Calculated properties

Task: estimate the r²SCAN result for Co3Pd5 (space group P4/mmm).
Answer: elastic constant (C11) 325 GPa, elastic constant (C12) 76.6 GPa, elastic constant (C13) 144 GPa, elastic constant (C33) 247 GPa, elastic constant (C44) 92.1 GPa and elastic constant (C66) 21.9 GPa

Q: What does r²SCAN+rVV10 give for triclinic C10H14CdN4O4 (space group P-1)?
A: The elastic constant (C24) is -0.3 GPa, the elastic constant (C25) is 2.0 GPa, the elastic constant (C26) is 4.7 GPa, the elastic constant (C34) is 3.1 GPa, the elastic constant (C35) is -2.0 GPa and the elastic constant (C36) is -1.7 GPa.

Q: What does r²SCAN give for monoclinic LaAgP4O12 (space group P21/c)?
A: The elastic constant (C44) is 20.4 GPa, the elastic constant (C55) is 27.8 GPa, the elastic constant (C66) is 35.9 GPa, the elastic constant (C15) is 3.2 GPa, the elastic constant (C25) is 1.4 GPa and the elastic constant (C35) is 2.7 GPa.

Task: estimate the r²SCAN result for monoclinic Co3Rh2Pt2 (space group C2/m).
Answer: elastic constant (C46) -12.7 GPa